{"compound": "NH2/H-terminated AlN(10-10) (one NH2 on each surface Al, one H on each surface N)", "system": "loss peak (mostly the N-H stretch of weakly hydrogen-bonded NH bonded to three Al) in the infrared difference spectrum (after less before, reacting groups only, field normal to the surface, 20 cm-1 line width) of the step N-H* + MoO2Cl2 → N-MoO2Cl* + HCl, computational cell 0.9 nm² in area", "method": "r2SCAN+rVV10", "remark": "the product may have lower forms", "harmonic frequency ω [cm⁻¹]": 3297}
{"compound": "an isolated pair of neutral V and Hg atoms", "system": "lowest electronic state found, spin-unrestricted", "method": "scalar-relativistic r2SCAN", "expectation value of S² at a separation of 0.3 Å": 0.75, "expectation value of S² at a separation of 0.35 Å": 0.75, "expectation value of S² at a separation of 0.4 Å": 3.76, "expectation value of S² at a separation of 0.45 Å": 3.76, "expectation value of S² at a separation of 0.5 Å": 3.76, "expectation value of S² at a separation of 0.6 Å": 3.77}
{"compound": "interstitial hydrogen in amorphous indium gallium zinc oxide (In:Ga:Zn = 2:1:1)", "system": "mean of the samples", "method": "HISS + transition-state theory with r2SCAN prefactors", "remark": "a learned potential made the glass; the activation energy is too high, to judge by measurements", "log10 D_eff [cm²/s] (T = 100 °C, EF = CBM, trapping at q = -1)": -19.8, "log10 D_eff [cm²/s] (T = 200 °C, EF = CBM, trapping at q = -1)": -15.9, "log10 D_eff [cm²/s] (T = 300 °C, EF = CBM, trapping at q = -1)": -13.4, "log10 D_eff [cm²/s] (T = 400 °C, EF = CBM, trapping at q = -1)": -11.6}
{"compound": "freestanding (001)-oriented Hf0.5Zr0.5O2 thin film 6 cation layers thick, cut from the ferroelectric orthorhombic Pca2_1 phase", "system": "polar c axis, alternating Hf and Zr planes, 1×2 supercell, 1 F⁻ adsorbed on the positive surface and 1 O replaced by F on the negative surface per 53 Å² cell", "method": "HSE06 on r2SCAN+rVV10 geometries", "remark": "not checked against measurements; the k-mesh can miss a band edge", "ionization potential E_vac − E_VBM at the positively polarized surface [eV]": 8.44, "E_vac − E_VBM at the negative polar surface [eV]": 8.50, "χ (P⁺ surface) [eV]": 3.80, "electron affinity of the negative polar surface [eV]": 3.87, "calculated band-gap energy (counting any surface states) [eV]": 4.64}
{"compound": "amorphous In-Ga-Zn-O (In:Ga:Zn = 1:1:2)", "system": "In atom (neighbours O at 2.10, 2.10, 2.27 and 2.32 Å; nearest metal Zn at 2.84 Å; 1.92 Å from the defect) with the most spin in its sphere at an O vacancy (charge +1; the missing O was bonded to 1 In and 3 Zn; nearest metals Zn at 1.9 Å, In at 1.9 Å, Zn at 2.3 Å, Zn at 2.5 Å and Zn at 3.5 Å)", "method": "HSE06 on r2SCAN geometries", "remark": "not checked against measurements; a learned potential made the glass; this method's Ga and In couplings were 30 to 70% too small in two measured radicals; the isotropic part lacks core polarization; this form is never the stable one in HSE06", "Fermi contact term for ¹¹⁵In [MHz]": 3619, "principal value of A(¹¹⁵In) with the smallest magnitude [MHz]": 3530, "principal hyperfine parameter Aii of ¹¹⁵In (second largest in magnitude) [MHz]": 3531, "¹¹⁵In hyperfine coupling tensor principal component (largest in magnitude) [MHz]": 3796}
{"compound": "N2 interstitial in amorphous InGaZnO4 with a low mass density of 5.53 g cm⁻³", "system": "at a void-edge site hosting molecular N2 at q = 0, neither N coordinated to a metal, EF = EC, N2 gas reference", "method": "DD-PBE0", "remark": "a learned potential made the glass; not checked against measurements; without dispersion; one site in one model", "formation energy at charge 0 [eV]": 0.76}
{"compound": "the gas-phase dissociative electron attachment e⁻ + Se(NMe2) → Se⁻ + NMe2", "method": "ωB97M-V//ωB97X-D3(BJ)", "remark": "not checked against measurements", "0 K thermochemical threshold energy [eV]": 0.47}
{"compound": "rutile-structured TiO2 with La-for-Ti and Cl-for-O substitutions (1 and 1, respectively, per 8-f.u. supercell)", "system": "lowest-energy configuration found, zero stress, space group Imm2, ideal rutile axes a ≤ b", "method": "DFT (LDA)", "remark": "the same calculation in PBEsol on the r2SCAN+rVV10 structure missed its lab check", "high-frequency dielectric constant along a": 5.90, "bb component of the electronic dielectric tensor": 5.90, "high-frequency dielectric constant along c": 6.64}
{"compound": "fluorinated β-Ga2O3(010) with 11.6 F/nm²", "system": "reaction Ga* + 3 F* + NH3(g) → Ga vacancy + GaF3(NH3)(g) at a top Ga atom (originally bonded to 3 F and 2 O), periodic surface cell, 1.37 nm² in area", "method": "RPBE//r2SCAN+rVV10", "remark": "not checked against measurements; the surface is metastable, as it has a lower form", "overall reaction energy per atom removed [eV]": 0.91}
{"compound": "Si(100)-(2×1), with one F on each dimer atom", "system": "etch step F2(g) → F (on a further Si) + F (on its neighbour Ge and a further Si), with the surface's Ge-Si parted (the first reaction of F2 near the Si-Ge dimer bond of (*Ge)2(*GeF)SiF; Ge in place of three of the site's Si neighbours), 1.18 nm² cell", "method": "rev-vdW-DF2//r2SCAN+rVV10", "remark": "r2SCAN+rVV10 missed its lab check on barriers; another bond may react more easily", "Ea from the adsorbed state [eV]": 0.03, "energy of the TS referenced to the separated reactants [eV]": -0.07, "barrier height for the reverse reaction [eV]": 5.55, "overall activation energy, taken as the largest climb from any state to a later one [eV]": 0.03}
{"compound": "gaseous CF3CO", "system": "name: trifluoroacetyl radical", "method": "B2GP-PLYP-D3(BJ)//ωB97X-D3(BJ)", "remark": "not checked against measurements", "vertical ionisation energy (VIE) [eV]": 9.97, "vertical electron affinity [eV]": 0.85, "anion vertical electron detachment energy (VEDE) [eV]": 1.94}
{"compound": "Sn(NMe2)4 adsorbed on bare NiAl(110)", "system": "molecular adsorption, coverage 1.08 nm⁻²", "method": "r2SCAN+rVV10", "remark": "partly dissociated, with a bond stretched by over 18%", "adsorption-induced deformation energy of the surface [eV]": 0.69, "adsorbate distortion energy [eV]": 3.34, "interaction energy of the deformed adsorbate and surface [eV]": -7.32, "nonlocal dispersion contribution to the adsorption energy [eV]": -1.12}